First-principles data

With scalar-relativistic ωB97M-V, we obtain for a pair of neutral Mn and Xe atoms in vacuum (ΔE = E_pair − ΣE_atom, lowest electronic state identified) (remark: not checked against measurements) an interatomic potential at 3.5 Å of 0.087 eV and an interatomic potential at 3.75 Å of 0.026 eV.
Calculations on the gas-phase DEA reaction ReF5 + e⁻ → ReF4 + F⁻ with CCSD(T)//ωB97X-D3(BJ) (remark: not checked against measurements) yield a thermodynamic energy threshold E_thr at 0 K of 0.63 eV.